Computed values

According to r²SCAN, TaOsK₂O₆ (Fm3̄m) has an energy above competing phases of 9 meV/atom. At the r²SCAN level, ZnCo₄Fe₁₁Hf₈ (C2/m) shows an energy above competing phases of 41 meV/atom and a states at Fermi level of 0.50 per eV per atom. At the r2SCANh level, CdAlPS (Pmn21) shows an energy above competing phases of -10 meV/atom. At the GGA-PBE level, Rh2VGe (I4/mmm) shows an energy above competing phases of -10 meV/atom. According to r2SCAN+rVV10, Te₆ICl₂ (Cm) has an energy above competing phases of 23 meV/atom. According to r2SCAN+rVV10, sodium lanthanum sulfide (R3̄m) has an energy above competing phases of 24 meV/atom. According to r²SCAN, TmScTeS2 (Pmmn) has an energy above competing phases of 18 meV/atom. According to r2SCAN+rVV10, ThSbAs (P4/nmm) has an energy above competing phases of -24 meV/atom and a states at Fermi level of 0.26 per eV per atom. At the GGA-PBE level, ZnMnFeF6 (C2/m) shows an energy above competing phases of 20 meV/atom. At the r²SCAN level, BePt₃Ti₃Sb₂ (P3m1) shows an energy above competing phases of 82 meV/atom. At the r2SCAN+rVV10 level, potassium germanium chloride (P2₁2₁2₁) shows an energy above competing phases of 21 meV/atom. At the r2SCAN+U level, MnNaK₂F₆ (I4/m) shows an energy above competing phases of -27 meV/atom. According to r²SCAN, RuFeO₃F₂ (P1̄) has an energy above competing phases of 58 meV/atom. According to HSEsol, Th₃BiSe₄Cl (Amm2) has an energy above competing phases of 43 meV/atom. According to r²SCAN, Na2Li3B5O10 (P21/c) has an energy above competing phases of 26 meV/atom. According to r²SCAN, KNaIn2Te4 (I422) has an energy above competing phases of 10 meV/atom. At the GGA-PBE level, VNb₇Ti₂ (P4mm) shows an energy above competing phases of 43 meV/atom. According to r2SCAN+rVV10, In₅Pd₆Li₅ (C2/m) has an energy above competing phases of 35 meV/atom and a states at Fermi level of 0.33 per eV per atom. At the r²SCAN level, B1 indium antimonide shows an energy above competing phases of 198 meV/atom. According to r²SCAN, Os₃Zr₅O (P6₃/mcm) has an energy above competing phases of 127 meV/atom and a states at Fermi level of 0.90 per eV per atom. According to r2SCAN+U, FeCa₄O₅ (R3̄m) has an energy above competing phases of 27 meV/atom. At the r2SCAN+rVV10 level, monoclinic magnesium nickel hydride shows an energy above competing phases of -53 meV/atom. At the r2SCAN+U level, CoNiF₆ (P1̄) shows an energy above competing phases of 5 meV/atom. At the r²SCAN level, Re3MnRu (C2/m) shows an energy above competing phases of 60 meV/atom and a states at Fermi level of 0.81 per eV per atom. According to r²SCAN, calcium magnesium silicide (Pnma) has an energy above competing phases of 141 meV/atom. According to r2SCAN+rVV10, lead bismuth oxybromide (P4/mmm) has an energy above competing phases of 16 meV/atom. At the r²SCAN level, CuFeO₅P (C2/c) shows an energy above competing phases of 34 meV/atom. At the HSEsol level, ordered Ba₁.₅Ca₁.₅PS₂ (P6̄2m) shows an energy above competing phases of 128 meV/atom. According to GGA-PBE, Co₇Fe₈Mn₂B₂ (Cmmm) has an energy above competing phases of 22 meV/atom and a states at Fermi level of 0.67 per eV per atom. According to r2SCAN+U, FeLi₂O₃ (Cc) has an energy above competing phases of 3 meV/atom. At the GGA-PBE level, PtSi2B2P4 (P1) shows an energy above competing phases of 85 meV/atom. According to r²SCAN, SrCu2ZnO4 (P4/mmm) has an energy above competing phases of 111 meV/atom and a states at Fermi level of 0.04 per eV per atom.